Within r²SCAN on HSE06 geometries, the phosphorus-hydrogen pair (P_Si–Hᵢ) in beta-silicon nitride [P6₃/m, hexagonal] (charge -1, spin 1/2, about C1 symmetry, nucleus: Si with 4 N at 1.73 to 1.75 Å, 2.91 Å from the atom with the most spin) (remark: this charge is never the stable one) is found to have an atomic spin population (Voronoi partitioning) of 0.016 electrons.
Within PBEsol on HSE06 geometries, the sulfur-vacancy pair (S_Si–V_Si) in silicon (charge +1, spin 1/2, about Cs symmetry, nucleus: Si with 4 Si at 2.35 to 2.36 Å, 3.83 Å from the atom with the most spin, mean of 2 alike) is found to have an atomic spin population (Voronoi partitioning) of 0.035 electrons.
A substitutional phosphorus impurity at the oxygen site (P_O) in monoclinic hafnium oxide (charge 0, spin 1/2, on the O site with 3 Hf at a mean 2.08 Å, about C1 symmetry, nucleus: Hf with 6 O at 2.06 to 2.28 Å and 1 P at 2.45 Å, 2.45 Å from the atom with the most spin) was studied in DD-PBE0 on HSE06 geometries (remark: this charge is never the stable one), where its atomic spin population (Voronoi partitioning) equals 0.054 electrons.
The oxygen-vacancy pair (O_C–V_Si) in 4H-silicon carbide (4H polytype, charge +1, spin 3/2, on the hexagonal site of C and the quasi-cubic site of Si, about Cs symmetry, nucleus: Si with 4 C at 1.85 to 1.89 Å, 1.85 Å from the atom with the most spin, mean of 4 alike) was studied in PBEsol on HSE06 geometries (remark: a state with opposed spins is lower; not HSE06's ground state), where its atomic spin population (Voronoi partitioning) equals 0.017 electrons.
O on N's site next to a vacancy of Si in Si2N2O [Cmc21] (charge -2, spin 1/2, about C1 symmetry, nucleus: Si with 1 O at 1.63 Å and 3 N at 1.66 to 1.73 Å, 1.66 Å from the atom with the most spin) was studied in DD-PBE0 on HSE06 geometries, where its atomic spin population (Voronoi partitioning) equals 0.008 electrons.
Within r²SCAN on HSE06 geometries, the carbon-gallium pair (C_Si–Ga_Si) in α-quartz silica (charge 0, spin 1/2, about C1 symmetry, nucleus: Si with 4 O at 1.60 to 1.66 Å, 1.66 Å from the atom with the most spin) is found to have an atomic spin population (Voronoi partitioning) of -0.006 electrons.
A substitutional nitrogen atom (N_Ge) in germanium (at the measured lattice, charge 0, spin 1/2, about C3v symmetry, nucleus: Ge with 4 Ge at 2.45 to 2.48 Å, 4.21 Å from the atom with the most spin, mean of 3 alike) was studied in r²SCAN on HSE06 geometries (remark: probably depends on the cell's size; sensitive to the k-mesh), where its atomic spin population (Voronoi partitioning) equals 0.009 electrons.
Within r²SCAN on HSE06 geometries, a substitutional copper atom (Cu_C) in cubic carbon [Fd-3m, cubic] (charge -1, spin 1, about C2v symmetry, nucleus: Cu with 8 C at 1.76 to 2.49 Å, part of the defect and with the most spin) is found to have an atomic spin population (Voronoi partitioning) of 0.582 electrons.